DFT results

crystal	system	functional	remark	EB(Hf 4f7/2) − EB(substrate Hf 4f7/2) [eV]
surface-hydroxylated m-HfO2(-111) (2.3 OH_t and 2.3 OH_br per nm²)	surface Hf atom (bonded to 6 O, and to N of the adsorbate; 1.8 Å below the adsorbate-free surface's top heavy atom; one of 2 alike) beside the adsorbed product of the step O-H* + Sb(NMe2)3 → O-Sb(NMe2)2* + HNMe2, adsorbate coverage of 0.76 per nm²	HSE06 ΔSCF on r2SCAN+rVV10 geometries	its lab check passed, but had no case like this; the product may have lower forms; less sure, as electrons probably drifted into a level that the hole pulls down; less sure for a transition metal in a compound	0.02